Simulation summary

aqueous cleavage of the Si-O bond of Si(OSi(OH)3)F2-OSi(OH)3 (a cluster model of SiO2) by water (helped by H3PO4), 3 additional explicit water molecules, 1 M etchant, associative mechanism by ωB97M-V/SMD//B3LYP-D4 (remark: this method missed its lab check) -> ΔE<sub>elec</sub> of the reactant complex vs. separated reactants -71.4 kJ/mol, electronic energy of TS1 (Si–O bond formation) relative to the isolated reactants -40.0 kJ/mol, electronic energy of intermediate 1 (adduct) referenced to the infinitely separated reactants -49.2 kJ/mol, electronic energy change from the isolated reactants to transition state 2 (hydrogen transfer) -22.3 kJ/mol, ΔE<sub>elec</sub> of INT2 (adduct) vs. separated reactants -24.4 kJ/mol, TS3 electronic energy (H transfer, vs. free reactants) -21.1 kJ/mol
zinc-blende cadmium telluride (F-43m), Ru-for-Cd substitution, spin magnetic moments of 1 and 2 μB in charge states +1 and 0, respectively, metastable in charge state 0 by DD-r²SCAN + one-dimensional multiphonon theory with HSE06 coupling (remark: a lower electronic state was found; from an extrapolated curve; such values missed their lab check badly, and real capture can be far faster) -> hole-capture cross section of the 0 charge state at 300 K, direct multiphonon process 7.3e-17 cm²
amorphous InGaZnO_x (In/Ga/Zn molar ratio 5/1/3), Zn atom (bonded to 5 O at 2.00 to 2.48 Å), pristine structure from quench run 6 by r²SCAN (remark: such values missed their lab check; a learned potential made the glass) -> QCC C_Q for Zn-67 9.6 MHz, asymmetry parameter η of the electric field gradient tensor 0.87
nickel (Ni) (Fm-3m), single B-step kink (close-packed step, triangular microfacet) on (111), 8-fold coordinated Ni site (neighbors within 2.94 Å) on vicinal (9 11 5) with 7.1 Å wide terraces and a kink–kink distance of 6.1 Å, no reconstruction by PBEsol -> outward displacement from the bulk position normal to the vicinal surface -0.08 angstrom, average relative bond-length change Δd/d<sub>bulk</sub> -1.2 %, mean energy of the filled d states (E<sub>F</sub> set to zero) -1.76 eV, site-resolved magnetic moment 0.71 μB
β-Ga<sub>2</sub>O<sub>3</sub> (C2/m) with substitutional Lu_Ga at a concentration of 1.6×10²¹ cm⁻³ (4.17% of Ga sites), neutral dopant in a periodic supercell, site coordinated by 6 O, undoped r2SCAN lattice parameters, C<sub>s</sub> site symmetry, without SOC by LAK on r²SCAN geometries (remark: not checked against measurements) -> change in VBM energy due to doping, with the host atom cores as reference -0.022 eV, retained spectral weight at the valence band maximum (VBM) 97 %, Lu contribution to the valence band maximum 0.2 %, ΔE<sub>C</sub> on doping (host-core aligned) 0.135 eV, unfolded weight at the conduction band edge E<sub>c</sub> 96 %, Lu contribution to the conduction band minimum 1.1 %
Si(100)-(2×1), with one H on each dimer atom, etch step (*Si)2SiI2 + HI(g) → (*Si)SiI3 + *SiH (HI breaking the Si-Si back bond; once the site has reacted with 1 HI), 1.18 nm² cell by HSE06-D3(BJ)//r²SCAN+rVV10 with a ωB97M-V cluster correction (remark: r2SCAN+rVV10 missed its lab check on barriers) -> energy barrier from the adsorbed reactants to the transition state 1.44 eV, energy of the transition state with respect to the infinitely separated reactants 1.22 eV, reverse activation energy 1.84 eV, largest energy rise from any state to a later one on the reaction profile (overall barrier) 1.44 eV
a-GaZnO (Ga:Zn = 1:2), Zn atom (bonded to 4 O and 1 H; to 4 O without the defect; 1.78 Å from the defect) at an O vacancy holding one H (charge +1; as H on metal; the missing O was bonded to 4 Zn; nearest metals Zn at 1.7 Å, Zn at 2.0 Å, Zn at 2.2 Å, Zn at 2.7 Å and Zn at 3.2 Å) by r²SCAN (remark: such values missed their lab check; a learned potential made the glass) -> QCC C_Q for Zn-67 18.4 MHz, asymmetry parameter η of the electric field gradient tensor 0.50
I-loss step SiClI* → SiCl* + I* on the ScSi(010) slab (Sc/Si-terminated, bulk cell edges c < a < b) by rev-vdW-DF2 -> stretched Si-I bond length in the TS geometry (bond breaking) 3.23 angstrom, imaginary frequency of the transition state (magnitude, rigid slab) 57 cm^-1, net charge on the adsorbate at the saddle point (Bader partitioning) -1.33 e, zero-point energy correction to the forward activation energy -0.01 eV
WSe<sub>2</sub>/MoSe<sub>2</sub>/WSe<sub>2</sub> van der Waals heterostructure with the stacking sequence AbA/BcB/AbA, stacking written from the bottom layer up, anion sites capitalized, lattice mismatch fully accommodated by strain by optB86b-vdW (remark: not checked against measurements; sensitive to the choice of valence shells) -> interlayer binding energy per unit area per interface 24.95 meV Å⁻²
β-silicon nitride (P6<sub>3</sub>/m), Tc-for-Si substitution, charge +2, spin 1/2, about Cs symmetry, nucleus: Si with 4 N at 1.71 to 1.78 Å, 3.05 Å from the atom with the most spin by DD-PBE0 on HSE06 geometries -> Voronoi spin population of the atom 0.010 electrons
4H-SiC (P63mc), Be on Si's site next to Ga on Si's site, 4H polytype, charge 0, spin 1/2, on the hexagonal site of Si and the hexagonal site of Si, about C1 symmetry, nucleus: C with 3 Si at 1.85 to 1.87 Å and 1 Be at 1.89 Å, with the most spin by r²SCAN on HSE06 geometries (remark: not fully relaxed; probably depends on the cell's size; in a test radical the isotropic part was over 25% off the all-electron value) -> ¹³C Fermi contact term a 18.3 MHz, ¹³C anisotropic hyperfine parameter b (A∥ = a + 2b) 12.7 MHz
gas-phase SiHCl<sub>3</sub> activation by Ni(CO)<sub>3</sub> through oxidative addition to yield NiH(SiCl<sub>3</sub>)(CO)<sub>3</sub> by ωB97X-D3(BJ) (remark: the bond is only partly broken in the product) -> product Si-H distance for the bond that was broken 1.65 angstrom, product Mayer bond order for the broken silicon–hydrogen bond 0.55, d(Ni–Si) of the new bond in the product 2.28 angstrom, Ni–Si Mayer bond order in the product (new bond) 0.62, d(Ni–H) of the new bond in the product 1.54 angstrom, Ni–H Mayer bond order in the product (new bond) 0.42
amorphous InGaZnO_x (In/Ga/Zn molar ratio 1/4/1), O atom (bonded to 2 Ga and 2 Zn; 2.60 Å from the defect) at interstitial H (charge -1; as H on metal; nearest metals Ga at 1.6 Å, Zn at 1.8 Å, Ga at 2.8 Å, Ga at 2.9 Å and Ga at 3.0 Å) by LAK on r²SCAN geometries (remark: such values missed their lab check; a learned potential made the glass; usually not the lowest form at this charge) -> ¹⁷O C_Q 3.81 MHz
a-GaZnO (Ga:Zn = 2:1), Ga atom (bonded to 4 O; 2.67 Å from the defect) at interstitial H (charge -1; as a hydroxyl; nearest metals Zn at 2.2 Å, Zn at 2.5 Å, Ga at 2.5 Å, Ga at 2.7 Å and Ga at 2.7 Å) by r²SCAN (remark: not checked against measurements; a learned potential made the glass; the structure isn't a minimum in HSE06; metals trap two of the electrons; includes a lasting rearrangement of the glass; without the cell's charged background, about 0.2 eV higher per unit of positive charge; with the core hole its sign may differ) -> Ga 1s binding energy shift in the initial-state approximation, relative to the Ga mean in the pristine film -0.05 eV, change in the atom's initial-state Ga 1s binding energy on introducing the defect -0.11 eV
Ru adlayer on the mixed Al/Ru-terminated RuAl(110) surface, in-plane cell area 1.01 nm² by rev-vdW-DF2 (remark: not checked against measurements; lies above a mixture of thinner and denser layers in rev-vdW-DF2; the program warned about an electronic state) -> E<sub>f</sub> per adsorbate at 5.9 nm⁻² (average, referenced to bulk Ru) 1.01 eV, E<sub>f</sub> per adsorbate at 7.9 nm⁻² (average, referenced to bulk Ru) 0.87 eV
amorphous Y2O3, one He atom, at one cell's bottleneck, in a ring of 3 Y and 3 O atoms, centred 1.93 Å from the nearest atom of the undisturbed glass, closest contact He to O 2.12 Å by transition-state theory on r²SCAN+rVV10 (remark: not checked against measurements; a learned potential made the glass; uncertain by an order of magnitude or more; a real film may be far more permeable) -> decimal logarithm of the permeability P (mol m⁻¹ s⁻¹ Pa⁻¹) of that simulation cell in the dilute-gas limit at 25 °C -38.2, decimal logarithm of the permeability P (mol m⁻¹ s⁻¹ Pa⁻¹) of that simulation cell in the dilute-gas limit at 200 °C -29.1, decimal logarithm of the permeability P (mol m⁻¹ s⁻¹ Pa⁻¹) of that simulation cell in the dilute-gas limit at 400 °C -24.5
β-Ga2O3 (C2/m) with La on 1.67% of the Ga sites (6.3×10²⁰ cm⁻³), periodic array of neutral dopants, site beside 6 O, at the undoped r2SCAN lattice, no spin-orbit coupling by TASK on r²SCAN geometries (remark: not checked against measurements) -> computed ⟨E⟩ − E<sub>v</sub> of the impurity band in the bandgap 0.11 eV, computed lower edge of the in-gap impurity band relative to the VBM 0.10 eV, computed top of the impurity band in the band gap, measured from the valence band maximum 0.14 eV, filling factor of the impurity band within the energy gap 100 %, La-projected weight of the in-gap impurity band 6 %, total projected weight of the in-gap impurity states on La's neighbors 49 %
O_i near the a-Hf<sub>0.5</sub>Zr<sub>0.5</sub>O<sub>2</sub>/a-SiO<sub>2</sub> interface, host a-Hf<sub>0.5</sub>Zr<sub>0.5</sub>O<sub>2</sub>, depth from interface 2: 5.8 Å, bonded neighbors: 2 O at q = +2, 1 Hf and 2 Zr at q = -2 by HSE06 (remark: one site in one model; shallow levels aren't counted; the defect moves or rebonds away from this site; its depth differs with its charge) -> preferred charge state for a Fermi level at the valence band top of amorphous Hf<sub>0.5</sub>Zr<sub>0.5</sub>O<sub>2</sub> 2 e, equilibrium charge state at E<sub>F</sub> = E<sub>C</sub> in a-Hf<sub>0.5</sub>Zr<sub>0.5</sub>O<sub>2</sub> -2 e
a-InGaZnO<sub>4</sub> at a low density of 5.53 g/cm³, O atom (bonded to 2 In and 1 Ga; 3.53 Å from the defect) at an O vacancy holding one H (charge -1; as H on metal; the missing O was bonded to 3 In and 1 Zn; nearest metals Zn at 2.1 Å, In at 2.3 Å, In at 2.5 Å, In at 2.5 Å and In at 2.8 Å) by r²SCAN (remark: not checked against measurements; a learned potential made the glass; it may ionize in a larger cell; metals trap two of the electrons, and in HSE06 such forms are almost never as stable as charge +1; without the cell's charged background, about 0.2 eV higher per unit of positive charge; with the core hole its sign may differ) -> O 1s binding energy shift in the initial-state approximation, relative to the O mean in the pristine film -0.16 eV, change in the atom's initial-state O 1s binding energy on introducing the defect -0.13 eV
zinc-blende boron arsenide, Si–vacancy complex (Si<sub>B</sub>–v<sub>B</sub>), ground-state structure at each charge state q by HSE06 (remark: not checked against measurements) -> (−1/−2) thermodynamic transition level above the valence band edge 1.23 eV, ∂(ε(-1/-2) − E<sub>VBM</sub>)/∂P 2 meV/GPa, d[E<sub>C</sub> − ε(-1/-2)]/dP -8 meV/GPa
rearranged form of bare monoclinic HfO2(001), then modified (added HCl: 5.7 per nm²), recoil ejection of HfCl2 from the surface, HfCl<sub>2</sub> kicked as a unit along the outward surface normal, shared ligands included, bound by 5 Hf-O and 1 Cl-Hf bonds, Hf 2.20 Å below the topmost atom, 1.06 nm² supercell, T = 0 K by r²SCAN+rVV10 on r²SCAN geometries (remark: not checked against measurements) -> energy required to fully detach neutral HfCl<sub>2</sub> without re-optimisation of either fragment 17.94 eV
wurtzite gallium nitride (P6<sub>3</sub>mc), F–Sc complex (F<sub>N</sub>–Sc<sub>Ga</sub>), charge +2, Cs symmetry, local vibrational mode: the only one, mainly a stretch of Sc-F, in a phonon gap by PBEsol at r²SCAN's lattice (remark: its lab check passed, but had no case like this) -> vibrational frequency in the harmonic approximation 414 cm^-1
RuSi (Pm-3m), V on Si's site by r²SCAN -> partial charge on vanadium from Bader analysis 1.23 e, local magnetic moment on V 1.02 μB, Ω<sub>rel</sub> 1.8 Å³, shortest V-Ru interatomic distance 2.54 angstrom, shortest V-Si interatomic distance 2.90 angstrom
H<sub>3</sub>PO<sub>4</sub>-promoted aqueous-phase hydrolysis of the Si-O linkage in the SiH<sub>2</sub>(GeH<sub>3</sub>)-OH cluster representing SiGe, 3 additional explicit water molecules, 1 M etchant, associative mechanism by ωB97M-V/SMD//B3LYP-D4 (remark: this method missed its lab check) -> Gibbs energy change ΔG for forming the prereaction complex from the separated reactants at 25 °C 19.6 kJ/mol, ΔG(separated reactants → intermediate adduct) at 25 °C 59.1 kJ/mol, G(product complex) − G(separated reactants) at 25 °C 18.4 kJ/mol
(100)-oriented Si<sub>0.5</sub>Ge<sub>0.5</sub> with a bare surface (tilted dimers, p(2×2) superstructure), N atom (bonded to H and 2 Si, and to Si of the surface) of intact adsorbed SiMe3(NHSiMe3), coverage = 0.82/nm2 by HSE06 ΔSCF on r²SCAN+rVV10 geometries (remark: not checked against measurements; one random arrangement of the alloy) -> N 1s core-level shift relative to N bonded to H and 2 Si in gas-phase SiMe3(NHSiMe3) 1.37 eV
MgO (Fm-3m), Li on Mg's site next to Li on Mg's site, charge -1, spin 1/2, about C2v symmetry, nucleus: Mg with 6 O at 2.04 to 2.13 Å, 2.1 Å from the atom with the most spin, mean of 2 alike by PBEsol on HSE06 geometries (remark: HSE06, which gave the structure, may spread the hole too far; the sign means little, as η is near 1) -> C<sub>Q</sub>(²⁵Mg) 0.01 MHz
β-gallium oxide, Hf–Li complex (Hf<sub>Ga</sub>–Li<sub>Ga</sub>), ground-state structure at each charge state q by HSE06 (remark: the supercell may bias an open shell's anisotropy; not checked against measurements) -> change in defect formation energy at -1.5% volumetric strain under hydrostatic deformation, charge state +1, Fermi level at the VBM 171 meV, change in defect formation energy at +1.5% volumetric strain under hydrostatic deformation, charge state +1, Fermi level at the VBM -175 meV, ΔE<sub>form</sub> (-2% biaxial strain, (001) plane, q = +1, E<sub>F</sub> at VBM) 332 meV, ΔE<sub>form</sub> (+2% biaxial strain, (001) plane, q = +1, E<sub>F</sub> at VBM) -311 meV, change in defect formation energy at -1% strain under uniaxial stress along [100], charge state +1, Fermi level at the VBM 57 meV, change in defect formation energy at +1% strain under uniaxial stress along [100], charge state +1, Fermi level at the VBM -56 meV
amorphous In-Ga-Zn oxide (In:Ga:Zn = 2:1:1), O atom (bonded to 2 In and 2 Zn; 3.28 Å from the defect) at interstitial H (charge -1; as H on metal; nearest metals In at 1.8 Å, Ga at 1.9 Å, Ga at 2.7 Å, Ga at 3.2 Å and In at 3.2 Å) by r²SCAN (remark: not checked against measurements; a learned potential made the glass; the structure isn't a minimum in HSE06; usually not the lowest form at this charge; includes a lasting rearrangement of the glass; without the cell's charged background, about 0.2 eV higher per unit of positive charge; with the core hole its sign may differ) -> O 1s binding energy shift in the initial-state approximation, relative to the O mean in the pristine film 0.12 eV, change in the atom's initial-state O 1s binding energy on introducing the defect -0.22 eV
layered hexagonal polymorph of Al<sub>0.75</sub>Sc<sub>0.25</sub>N (kept unbuckled) containing 4.17% calcium in its cation sublattice and 4.17% oxygen in its anion sublattice, zero pressure, one Al<sub>34</sub>Sc<sub>12</sub>Ca<sub>2</sub>N<sub>46</sub>O<sub>2</sub> SQS by r²SCAN+rVV10 -> effective CN of Al 4.4, average bond distance of Al to its bonded neighbors 1.963 angstrom, effective CN of Sc 4.8, average bond distance of Sc to its bonded neighbors 2.107 angstrom, effective CN of Ca 4.9, average bond distance of Ca to its bonded neighbors 2.216 angstrom
surface reaction SiH<sub>2</sub>I<sub>2</sub>* → SiHI<sub>2</sub>* + H* over CoSi(100) (Co/Si termination) at an iPr-amd coverage of 1.3 per nm², 1.56 nm² cell, iPr-amd: N,N'-diisopropylacetamidinate by harmonic transition-state theory on rev-vdW-DF2 (remark: this method missed its lab check on clean surfaces' barriers; a bond is so stretched that an adsorbate may be little more than its pieces) -> log10 of the reverse rate constant in s⁻¹ at 300 °C, per site at unit coverages 5.1
tantalum (Ta) (Im-3m), rhenium atoms randomly occupying tantalum lattice sites, defect-to-lattice-site ratio 12.0:100 by PBEsol -> density of states at the Fermi level 1.0 states/(eV atom)
bare AlN(10-10), ordered monolayer of the sulfonic acid C12H26O3S (R-SO3H → RSO3* + H*, R = dodecyl, H* on a surface anion), 3.24 molecules per nm², 1 per cell by optB88-vdW on rev-vdW-DF2 geometries (remark: this kind of calculation missed its lab check; such changes were mostly too negative) -> ΔWF upon coating (vacuum-level offset, band bending not included) -0.69 eV